DFT results

Calculations on C24H22ClNO3 in #1 with r2SCAN+rVV10 yield an electron effective mass m* of 29.00 m_e.
Calculations on ZnSbF5 in #14 with r2SCAN meta-GGA yield an electron effective mass m* of 0.84 m_e.